Calculated properties

AgCuF6Li (space group C2/c, no. 15) | r2SCAN shifted to the HSE06 gap | refractive index at 589 nm for light polarized along b: 2.07 | refractive index at 589 nm for light polarized at 38° to a: 2.13 | n (λ = 589 nm, E at 37° to c): 2.32
Al12CoMn (space group Amm2, no. 38) | r²SCAN | n(Mn 3d) per atom summed over filled states: 6.2 | manganese 3d band centre (filled states only, Fermi level at zero): -1.93 eV | n(Co 3d) per atom summed over filled states: 8.1 | cobalt 3d band centre (filled states only, Fermi level at zero): -2.36 eV | n(Al 3p) per atom summed over filled states: 2.1 | aluminum 3p band centre (filled states only, Fermi level at zero): -4.51 eV
delafossite AgRhO2 (space group R-3m) | r²SCAN | hydrostatic pressure coefficient of the energy gap: 4.2 meV/GPa | theoretical hydrostatic deformation potential of the gap (dE_g/dlnV): -0.68 eV | theoretical rate of change of the minimum vertical gap with the natural logarithm of volume: -0.74 eV | bulk modulus: 160 GPa
CrCuF7Na2 (space group Pnma, no. 62) | r2SCAN+U | density of states effective mass for electrons: 21 m₀ | N_c at room temperature: 2.4e+21 cm^-3 | splitting between the lowest CB and the next like-spin CB: 0.00 eV | hole density-of-states effective mass: 22 m₀ | effective density of states in the valence band at room temperature: 2.5e+21 cm^-3 | separation of the two highest valence bands in the VBM spin channel: 0.00 eV
Ca2CoGa4Ge2 (space group I4/mmm, no. 139) | r²SCAN | ω_p: 3.11 eV | rms Fermi velocity ⟨v_F²⟩^(1/2): 5.49 ×10⁵ m/s | electrical resistivity times electron MFP: 29.2 ×10⁻¹⁶ Ω m² | lowest Drude plasma frequency: 1.42 eV | max. plasma freq.: 3.67 eV | best-axis ρλ: 21.3 ×10⁻¹⁶ Ω m²
IrRu2V (space group P1, no. 1) | r²SCAN | V-3d N(E_F) per eV per V atom: 0.84 | Ru-4d N(E_F) per eV per Ru atom: 0.67 | Ir-5d N(E_F) per eV per Ir atom: 0.43
O6Pt3Sr (space group Cmmm, no. 65) | r²SCAN | density of states effective mass for electrons: 2.3 m₀ | N_c at room temperature: 8.5e+19 cm^-3 | energy separation to the next conduction band: 0.23 eV | m_h: 0.95 m₀ | hole density-of-states effective mass: 4.5 m₀ | effective density of states in the valence band at room temperature: 2.4e+20 cm^-3
Au2Ga2PtSn2 (space group C2/m, no. 12) | r²SCAN | minimum platinum–gallium bond distance d_min: 2.56 Å | minimum gold–gallium bond distance d_min: 2.67 Å | minimum platinum–tin bond distance d_min: 2.68 Å